Computed values

Crystal, Symmetry, System, Functional, Remark, Result
amorphous In-Ga-Zn oxide (In:Ga:Zn = 2:1:1), -, "In atom (neighbours O at 2.14, 2.16, 2.19 and 2.20 Å; H at 1.95 Å; nearest metal Zn at 2.86 Å; 1.84 Å from the defect) with the most spin in its sphere at an O vacancy holding one H (charge 0; as H on metal; the missing O was bonded to 3 In and 1 Zn; nearest metals In at 1.8 Å, Zn at 2.1 Å, In at 2.2 Å, In at 2.4 Å and Ga at 3.3 Å)", r2SCAN, a learned potential made the glass; it may ionize in a larger cell; this form is never the stable one in HSE06, s contribution to the local spin moment in the PAW sphere 0.051 electrons; p spin population ρp inside the atom's PAW sphere 0.058 electrons; d-orbital spin population in the atom's PAW sphere 0.016 electrons
bare TiN(100) surface, -, "bis(ethylbenzene)molybdenum adsorbed on a full inhibitor layer of aniline (bound by aniline → C6H6N* + ½ H2; 4.5 per nm²), less one molecule per cell,, 1.78 nm² surface unit cell", transition-state theory on r2SCAN+rVV10, not checked against measurements; a structure isn't fully relaxed; with estimated vibrations, "Arrhenius activation energy of molecular desorption at 250 °C 0.70 eV; log₁₀ of the Arrhenius prefactor for desorption of the intact molecule, in s⁻¹, at 250 °C 18.4; log10 of the rate constant for non-dissociative desorption in s⁻¹ at 150 °C 10.1; log10 of the rate constant for non-dissociative desorption in s⁻¹ at 250 °C 11.7; log10 of the rate constant for non-dissociative desorption in s⁻¹ at 350 °C 12.8"
bare wurtzite ZnO(10-10), -, "ordered monolayer of the phosphonic acid C12H27O3P (R-PO(OH)2 → RPO3H* + H*, R = dodecyl, H* on a surface anion), coverage 2.39 molecules nm⁻², 2 per surface cell", optB88-vdW on rev-vdW-DF2 geometries, not checked against measurements, energy change per molecule on reaction of the gas with the uncoated surface (negative if energy is released) -4.60 eV
amorphous In-Ga-Zn oxide (In:Ga:Zn = 1:3:2), -, "O atom (bonded to 1 In, 1 Ga and 1 Zn; 3.64 Å from the defect) at interstitial H (charge -1; as H on metal; nearest metals Zn at 1.7 Å, Zn at 1.7 Å, Ga at 2.8 Å, Ga at 3.0 Å and Ga at 3.4 Å)", LAK on r2SCAN geometries, such values missed their lab check; a learned potential made the glass; usually not the lowest form at this charge, ¹⁷O quadrupole coupling constant (C_Q) 4.24 MHz
SiF3CH3 adsorbed on Ni/Si-terminated NiSi(111), -, -, detailed balance with unit sticking on r2SCAN+rVV10//rev-vdW-DF2, the same calculation in rev-vdW-DF2 missed its lab check on binding energies, log10(k_des/s⁻¹) at 200 °C 12.2; log10(k_des/s⁻¹) at 300 °C 12.6; log10(k_des/s⁻¹) at 400 °C 12.9
single gas-phase pair of neutral Ni and Nb atoms, -, "most stable electronic state found, E = 0 for the dissociated atoms", scalar-relativistic CCSD(T), not checked against measurements, interatomic potential at 0.7 Å 539.4 eV; interatomic potential at 1.1 Å 62.57 eV; interatomic potential at 1.2 Å 36.89 eV; interatomic potential at 1.3 Å 21.06 eV; interatomic potential at 1.4 Å 11.49 eV; interatomic potential at 1.5 Å 5.678 eV
"Si(100)(2×1)-H, one H atop each dimer atom", -, "etch step H2O2(g) → H2O (near the surface, with no covalent bond to it) + O (on a further Si and a further Si), with the surface's Si-Si parted (the first reaction of H2O2 near the Si-Ge back bond of (*Ge)2(*GeH)SiH; Ge in place of three of the site's Si neighbours), surface unit cell of 1.18 nm²", r2SCAN+rVV10, -, ZPE correction to the activation energy from the adsorbed state -0.07 eV; difference in zero-point vibrational energy between the transition state and the separated reactants -0.03 eV; ΔZPE_ads (before reaction) 0.03 eV; ZPVE correction to ΔE_rxn (product relative to separated reactants) 0.03 eV
gaseous Hdmae, -, name: 2-dimethylaminoethanol, r2SCAN-D4//ωB97X-D3(BJ), -, adiabatic ionisation energy 7.34 eV
aqueous-phase reaction between HCl and Ti(OH)3(OSi(OH)3) producing Si(OH)4 and TiCl(OH)3, -, "non-ionized species at 1 mol·L⁻¹ in pure water, solvent not modeled explicitly", PBE0-D3(BJ)/SMD//B3LYP-D4, checked against only a few measurements, Gibbs free energy change for the reaction at 25 °C -33.8 kJ mol⁻¹
gas-phase dissociative ionization e⁻ + InMe(iBu) → In(iBu) + CH3⁺ + 2 e⁻, -, -, B2GP-PLYP-D3(BJ)//ωB97X-D3(BJ), not checked against measurements, thermochemical threshold at 0 K 10.81 eV
reaction Rh(cod)* + O* → Rh* + cyclo[CH(O)CH2CH2CHCHCH2CH2CH]* on Rh(211), -, "cod: 1,5-cyclooctadiene", r2SCAN+rVV10//rev-vdW-DF2, "the same calculation in rev-vdW-DF2 missed its lab check; the saddle has no imaginary mode on a rigid slab; the saddle is only one stage's, and another may be higher; DFT didn't follow the whole path; the slab's lower magnetic state isn't used", energy barrier measured from the isolated adsorbed reactants 2.67 eV
a-HfO2/a-Al2O3 stack, -, O atom (bonded to 3 Hf at 2.06 to 2.22 Å; 3.3 Å from the defect's centre; 2.6 Å into the amorphous HfO2 from the interface) at an O vacancy (charge +2; 0.3 Å into the amorphous Al2O3 from the interface) in a stack, r2SCAN ΔSCF on HSE06 geometries, atoms' shifts narrowly missed their lab check; one small model of the interface; includes a wider rearrangement of the stack; atoms move off their sites; the defect has rebonded away from its first site; not converged with the cell's size, O 1s chemical shift relative to the same atom in the absence of the defect 1.27 eV
β-Ga2O3, -, "C-Cl pair (C_O–Cl_O), -1 charge state, on two oxygen sites, the first with 4 gallium neighbors at 1.87–2.07 Å, the second with 3 at 1.84–1.94 Å", r2SCAN, "such values missed their lab check, which had only other elements", "initial-state Ga 2p core-level binding-energy shift relative to the perfect crystal, averaged over 2 atoms 1.7 Å from the defect center -0.67 eV; initial-state shift in Ga 2p core-electron binding energy (ΔCEBE) from its perfect-crystal value, for a single atom 2.6 Å from the defect center -0.85 eV; initial-state shift in Ga 2p core-electron binding energy (ΔCEBE) from its perfect-crystal value, for a single atom 3.3 Å from the defect center -1.03 eV; initial-state shift in Ga 2p core-electron binding energy (ΔCEBE) from its perfect-crystal value, for a single atom 3.4 Å from the defect center 0.46 eV"
Si4O5N2-covered Si(001), -, "Si vacancy (charge 0; 0.6 Å into the Si from the interface; nearest its centre are Si at 1.3 Å, O at 1.4 Å and O at 2.1 Å) in a stack", PBEsol on HSE06 geometries, atoms' shifts narrowly missed their lab check; one small model of the interface; atoms move off their sites, "defect-induced Si 2p core-level binding-energy shift without final-state effects, for an individual atom 3.7 Å from the defect centre 0.03 eV; defect-induced Si 2p core-level binding-energy shift without final-state effects, for an individual atom 3.8 Å from the defect centre -0.12 eV; defect-induced Si 2p core-level binding-energy shift without final-state effects, for an individual atom 3.9 Å from the defect centre 0.17 eV; defect-induced O 1s core-level binding-energy shift without final-state effects, for an individual atom 4.0 Å from the defect centre 0.04 eV; defect-induced N 1s core-level binding-energy shift without final-state effects, for an individual atom 4.0 Å from the defect centre 0.08 eV"
gas-phase dissociative electron attachment e⁻ + ReO2(OMe) → ReO(OMe) + O⁻, -, -, r2SCAN-D4//ωB97X-D3(BJ), not checked against measurements, thermochemical threshold at 0 K 5.73 eV
dissociation of adsorbed cyclo[CH(SiI2)CHCHCHCH] into adsorbed Cp and SiI2 on the Si-terminated (112) surface of tetragonal MoSi2, -, -, RPBE//rev-vdW-DF2, the surface itself rearranges, activation barrier relative to the adsorbed reactant 0.98 eV
Ru(0001) (clean surface), -, "reaction Ru(chd)(CO)3 → Ru(chd)(CO)2* + CO* (Ru(chd)(CO)3 = tricarbonyl(1,3-cyclohexadiene)ruthenium), surface cell area 1.01 nm², p = 10 Pa", transition-state theory on r2SCAN+rVV10, this method missed its lab check on sticking probabilities, "log10(net TOF / s⁻¹) at 150 °C, without competing reactions 4.2; log10(net TOF / s⁻¹) at 250 °C, without competing reactions 4.1; log10(net TOF / s⁻¹) at 350 °C, without competing reactions 4.1; log10(net TOF / s⁻¹) at 450 °C, without competing reactions 4.0"
an N vacancy near the interface of pseudomorphic Al0.25Ga0.75N on GaN(0001), -, "6.2 Å into the GaN from interface 2, the N face, (000-1), of GaN against Al0.25Ga0.75N, at a site bonded to 4 Ga", HSE06, one site in one model; a metastable level; this method missed its lab check, "Et − Ev (+3/+2), GaN 0.49 eV; thermodynamic transition level (+3/+2), energy below the conduction band edge of GaN 2.72 eV; Et − Ev (+3/+2), Al0.25Ga0.75N 0.65 eV; thermodynamic transition level (+3/+2), energy below the conduction band edge of Al0.25Ga0.75N 3.06 eV; Et − Ev (+2/+1), GaN 0.40 eV; thermodynamic transition level (+2/+1), energy below the conduction band edge of GaN 2.81 eV"
"process SnOBr2(g) + e⁻ → SnOBr⁺(g, rearranged) + Br(g) + 2e⁻", -, -, PBE0-D3(BJ)//ωB97X-D3(BJ), not checked against measurements, thermochemical threshold at 0 K 10.66 eV
aqueous half-reaction [RuF3(OH)2(H2O)]⁻ + H⁺ + e⁻ ⇌ [RuF3(OH)(H2O)2]⁻, -, -, r2SCAN-D4/SMD//B3LYP-D4 with 12 explicit outer waters, the method's mean absolute error on like measurements is 0.30 V, standard reduction potential on the SHE scale 0.22 V
the gas-phase ion-pair formation e⁻ + Ir(NH2)3 → Ir(NH2)2⁺ + NH2⁻ + e⁻, -, -, r2SCAN-D4//ωB97X-D3(BJ), not checked against measurements; a ground state's spin is unsure, thermochemical threshold at 0 K 10.75 eV
single gas-phase pair of neutral Zn and Nb atoms, -, "lowest-lying state found, unrestricted orbitals", scalar-relativistic ωB97M-V, unlike r2SCAN's, difference between the numbers of majority- and minority-spin electrons at 1.4 Å 3; difference between the numbers of majority- and minority-spin electrons at 1.5 Å 3
rutile GeO2, P42/mnm, "vacancy of O next to a vacancy of O, in its lowest form at each charge", HSE06, the supercell may bias an open shell's anisotropy; not checked against measurements, "defect level E(+1/0) − Ev, hydrostatic strain with ΔV/V₀ = +1.5% 3.086 eV; Fermi level above EV at which the stable charge state changes between +1 and 0, at +1% strain under uniaxial stress along [100] 3.071 eV"
"aqueous conversion of [In(CH4N2S)(H2O)5]³⁺ (octahedral, singlet, ligand bound by 1 S) to [In(CH4N2S)(H2O)6]³⁺ (pentagonal bipyramidal, singlet, ligand bound by 1 S)", -, "balanced by liquid water; ligand, in any protonation state: thiourea", ωB97M-V/SMD//B3LYP-D4 with no outer waters, not checked against measurements, standard ΔG at 25 °C 19.5 kJ mol⁻¹
a 6-atom Sn cluster on α-cristobalite SiO2(101) with 4.9 F per nm², -, lowest heaped or upright form, r2SCAN+rVV10, -, "minimum Sn–Sn distance within the cluster 2.87 angstrom; shortest distance to a surface F atom 3.55 angstrom; Σq_Bader over the cluster atoms 0.11 e; cluster net spin magnetic moment from Hirshfeld analysis 0.0 μB; metal–support adhesion energy of the whole cluster, with the free cluster held in its adsorbed shape (positive if bound) 0.49 eV"
polar dissociation of an isolated TaHCl molecule to TaCl⁺ and H⁻ by electron impact, -, -, CCSD(T)//ωB97X-D3(BJ), not checked against measurements; a ground state's spin is unsure, thermochemical threshold at 0 K 9.61 eV
bare anatase TiO2(001), -, "etch step CH3Cl(g) → CH3 (on 1 O) + Cl (on 1 Ti) (CH3Cl breaking its C-Cl bond), 1.28 nm² cell", ωB97M-V//r2SCAN+rVV10, not checked against measurements, ΔE_ads before reaction (negative if bound) -0.59 eV; reaction energy relative to the separated reactants -1.45 eV
GaN, -, "substitutional Pt impurity at the Ga site (Pt_Ga), most favourable atomic arrangement for each defect charge", DD-r2SCAN, not checked against measurements, "Ω_rel at q = 0 6.1 Å^3; formation energy sensitivity to equibiaxial tensile strain in the (001) plane for the defect with charge 0, ∂E_form/∂ε -109 meV/%; strain derivative of the defect formation energy under uniaxial tension along [100], charge state 0 -37 meV/%"
vacuum-separated Hf0.5Zr0.5O2 (011) slab containing 8 cation planes and constructed from the non-centrosymmetric orthorhombic structure (space group Pca2_1), -, "c as the polar axis, Hf and Zr alternating plane by plane, 2 O removed from each face of the 37 Å² slab cell with 2 F added for each one", one-shot HSE06 on r2SCAN+rVV10 orbitals and geometries, "not checked against measurements; includes the effect of the field from its faces' net charge; rough, as the bare film leaves this phase", "total-energy change per oxygen atom of the bare film replaced by 2 F, with uptake of HF and release of H2O (exothermic if negative) -1.840 eV"
amorphous InGaZnO4 quenched at 3 K/ps, -, "Ga atom (bonded to 4 O; 3.71 Å from the defect) at an O vacancy holding one H (charge -1; as H on metal; the missing O was bonded to 2 In, 1 Ga and 1 Zn; nearest metals In at 1.3 Å, In at 2.1 Å, Ga at 2.3 Å, Zn at 2.7 Å and Ga at 3.4 Å)", r2SCAN, "such values missed their lab check; a learned potential made the glass; metals trap two of the electrons, and in HSE06 such forms are almost never as stable as charge +1", gallium-71 quadrupolar coupling C_Q 23.3 MHz; asymmetry parameter η of the electric field gradient tensor 0.03
Ti3O, P-31c, r2SCAN-relaxed structure, HSE06, -, Fermi velocity averaged over the Fermi surface 1.91 ×10⁵ m/s
AlN, -, "substitutional C impurity at the Al site (C_Al), neutral, off-center C, 1 unpaired electron, defect concentration 1×10²⁰ cm⁻³, directionally averaged", HSE06 (partly with r2SCAN force constants) + T-matrix and Boltzmann transport, the same calculation in r2SCAN missed its lab check; leaves out scattering by the defect's spin or reorientation, lattice thermal conductivity κL at room temperature for a boundary mean free path of 20 nm 28.5 W/m-K; lattice thermal conductivity κL at room temperature for a boundary mean free path of 100 nm 61.4 W/m-K; lattice thermal conductivity κL at room temperature for a boundary mean free path of 1000 nm 117 W/m-K